First-principles data

At the r2SCAN+SOC level, an Ag2Au4Ca(101) slab (I4/mmm) (t_film = 8.5 Å) (remark: doubtful: it includes the strain energy of another functional's geometry) shows a surface energy per unit area of 0.97 J/m².
At the r2SCAN+SOC level, a CdCa2As2(100) slab (Cmc21) (t_film = 8.6 Å) (remark: doubtful: it includes the strain energy of another functional's geometry) shows a surface energy per unit area of 0.99 J/m².